formula  space group  theory  remark  compression modulus [GPa]
Sr4Sb2O  I4mm  MACE-MPA-0 (machine-learned potential)  doubtful  41
tetragonal Ag3Pt2  #84  SevenNet-0 (machine-learned potential)  -  126
tetragonal Ga2IrRuSr  #119  PET-OMat-S (machine-learned potential)  -  68
orthorhombic SrBa3Se3Te  #47  MACE-MPA-0 (machine-learned potential)  -  38
tetragonal AlGe2Sb  #122  DFT (r2SCAN)  -  59
orthorhombic Sn2Cu2La3  #71  DFT (PBEsol)  -  61
tetragonal AlIn4Mg5  #123  DFT (PBEsol)  -  47
monoclinic Ga2CuAgTe2Se2  #5  DFT (r2SCAN)  -  56
orthorhombic Zr2TeSe  #38  DFT (PBEsol)  -  115
orthorhombic Pt6Pd2W  #71  EAM (force field)  -  252
cubic PdScMg2  #216  DFT (PBEsol)  -  75
Ag2SnSe3  Cmc21  PET-OMat-S (machine-learned potential)  -  42